Crystal & Space group & Functional & Electronic permittivity by r2SCAN \\
\hline
ZnBe$_4$Te$_5$ & I$\bar{4}$ & r²SCAN & 7.08 \\